Calculated properties

Calculations on an O atom (bonded to 3 In and 1 Ga; 3.09 Å from the defect) at an O vacancy (charge +2; the missing O was bonded to 2 In and 1 Ga; nearest metals Ga at 2.6 Å, In at 2.6 Å, In at 2.8 Å, In at 3.2 Å and In at 3.4 Å) in amorphous In-Ga oxide (In:Ga = 2:1) with r2SCAN (remark: not checked against measurements; a learned potential made the glass; includes a lasting rearrangement of the glass; without the cell's charged background, about 0.2 eV higher per unit of positive charge; with the core hole its sign may differ) yield an O 1s binding energy shift without final-state effects, relative to the O average in the defect-free film of 0.12 eV and an initial-state ΔBE(O 1s) vs. the same atom without the defect of 0.11 eV.

With r2SCAN, we obtain for an O atom (bonded to 3 Ga; to 2 Ga and 1 Zn without the defect; 3.90 Å from the defect) at an O vacancy (charge +2; the missing O was bonded to 2 Ga and 1 Zn; nearest metals Ga at 1.6 Å, Ga at 2.4 Å, Zn at 2.7 Å, Ga at 3.0 Å and Ga at 3.5 Å) in amorphous In-Ga-Zn-O (In:Ga:Zn = 1:4:1) (remark: not checked against measurements; a learned potential made the glass; includes a lasting rearrangement of the glass; without the cell's charged background, about 0.2 eV higher per unit of positive charge; with the core hole its sign may differ) an O 1s binding energy shift without final-state effects, relative to the O average in the defect-free film of 0.64 eV and an initial-state ΔBE(O 1s) vs. the same atom without the defect of 0.80 eV.